ZrSeTe, two-dimensional (2D) nanosheet, bilayer, 180° twist, Te on top of Zr by PBE+D3(BJ) -> binding energy of the two layers 0.419 J/m²
molybdenum ditelluride (MoTe₂), two-dimensional (2D) nanosheet, two monolayers stacked with a 180° twist, tellurium over hollow sites by CHGNet 0.3.0+D3(BJ) (machine-learned potential) -> binding energy of the two layers 0.602 J/m²
thallium(I) oxide (Tl₂O), two-dimensional (2D) nanosheet, bilayer, parallel stacking, Tl over O by DFT-PBEsol -> binding energy of the two layers 0.171 J/m²
gallium telluride (GaTe), two-dimensional (2D) nanosheet, untwisted bilayer, Te facing a hollow of the other layer by MACE-MPA-0+D3(BJ) (machine-learned potential) -> binding energy of the two layers 0.295 J/m²